| compound | space group | system | functional | Seebeck coefficient at 300 K (doping 1e+18 per cm³) [μV/K] | Seebeck coefficient at 300 K (doping 1e+19 per cm³) [μV/K] | Seebeck coefficient at 300 K (doping 1e+20 per cm³) [μV/K] |
|---|---|---|---|---|---|---|
| bismuth diselenide | C2/m | mobile electrons | HSE06+SOC | -322 | -140 | -41 |